First-principles data

The (101̄0) facet of Ga₃Rh₂Ru (No. 164) (t_film = 7.3 Å) was studied in DFT-r2SCAN, where its electron work function equals 4.50 eV. Within DFT-r2SCAN, the (010) facet of RhRu₅ (No. 8) (t_film = 6.7 Å) is found to have an electron work function of 4.46 eV. Within DFT-r2SCAN, the (101) facet of Ga₁₀La₂Ni (No. 139) (t_film = 12.7 Å) is found to have an electron work function of 4.16 eV. The (010) facet of PtSi₂ (No. 58) (t_film = 12.0 Å) was studied in DFT-r2SCAN, where its electron work function equals 4.76 eV.